First-principles data

Q: What does r²SCAN with half a core hole give for an O atom (neighbours Ga at 1.88 Å (which has 4 O), Zn at 1.97 Å (4 O), In at 2.06 Å (4 O); 2.78 Å from the defect) at an O vacancy (charge +2; the missing O was bonded to 3 In and 1 Ga; nearest metals Ga at 2.1 Å, In at 2.3 Å, In at 2.4 Å, In at 2.5 Å and Zn at 3.1 Å) in InGaZnO4 in the amorphous state (broadening = 1 eV, energy calibrated to expt. ZnO peak) (remark: not checked against measurements; a learned potential made the glass; includes a lasting rearrangement of the glass)?
A: The O K-edge σ_abs at peak 1 of 3 is 1.25 Mb, the absolute height of the 2nd of 3 peaks in the oxygen K-edge absorption spectrum is 1.02 Mb and the O K-edge absorption cross section at the 3rd of 3 peaks is 0.55 Mb.